DFT results

formula & symmetry & case & method & remark & defect formation enthalpy ΔHf [eV] \\
\hline
BiSb3SeTe5 & - & neutral Te vacancy (V_Te) (site 2 of 5) in a sheet, 20-atom supercell, referenced to the pure elements & r²SCAN & doubtful: it includes the strain energy of another functional's geometry & 1.71 \\
Zr4C2NO & R-3m & neutral N vacancy (V_N), 32-atom supercell, referenced to the pure elements & LDA & doubtful: it includes the strain energy of another functional's geometry & 3.61 \\
Cs5CuSb2 & R-3m & neutral Sb vacancy, 32-atom cell, from the pure elements & r²SCAN & - & 3.84 \\
Pt3Pd3Ge2Si & P3 & neutral Pt vacancy, 27-atom cell, from the pure elements & OFR2 & doubtful: it includes the strain energy of another functional's geometry & 0.98 \\
Ta3MoZn8 & P3m1 & neutral Zn vacancy (V_Zn) (site 4 of 4), 36-atom supercell, referenced to the pure elements & PET-MAD-S 1.6 (machine-learned potential) & - & 1.55 \\
Gd3AlO6 & Cmc2_1 & neutral Al vacancy (V_Al), 40-atom supercell, referenced to the pure elements & MACE-MPA-0 (machine-learned potential) & - & 9.58 \\
ordered Ta0.5Nb0.5Pt7 & P4/mmm & neutral antisite Ta on the Pt sublattice (Ta_Pt) (site 4 of 5), 32-atom supercell, referenced to the pure elements & GGA-PBEsol & - & -0.39 \\
CeNi2Al3 & P6/mmm & neutral Ce-on-Ni antisite, 36-atom cell, from the pure elements & SOGGA11 & doubtful: it includes the strain energy of another functional's geometry & 3.34 \\
ordered CdS0.25Se0.75 & Amm2 & neutral antisite Se on the S sublattice (Se_S), 32-atom supercell, referenced to the pure elements & LDA & doubtful: it includes the strain energy of another functional's geometry & 0.14 \\
FrRuF6 & R-3m & neutral Cu interstitial, 24-atom cell, from the pure elements & r2SCAN+D3(BJ)-ATM & - & 0.54 \\
Po2Bi2Se & R-3m & neutral antisite Po on the Se sublattice (Po_Se), 35-atom supercell, referenced to the pure elements & rVV10 & - & 0.72 \\
MgMoRh2 & P4/mmm & neutral Mg-on-Mo antisite, 32-atom cell, from the pure elements & r²SCAN & - & -0.02 \\
Ti3Rh2In3 & P-62m & neutral In-on-Ti antisite, 24-atom cell, from the pure elements & r2SCAN+SOC & - & 1.35 \\
Ca2VO3 & Immm & neutral vanadium vacancy (Vac_V), 36-atom supercell, referenced to the pure elements & GGA-PBEsol & - & -0.42 \\
Co2PtNi2Al5 & P4mm & neutral antisite Al on the Ni sublattice (Al_Ni) (site 1 of 2), 40-atom supercell, referenced to the pure elements & r2SCAN+rVV10 & doubtful: it includes the strain energy of another functional's geometry & 1.97 \\
Pt2PdCu3 & P4/mmm & neutral Cu vacancy (V_Cu) (next to 4 Cu, 4 Pd and 4 Pt), 54-atom supercell, referenced to the pure elements & GGA-PBEsol & - & 1.55 \\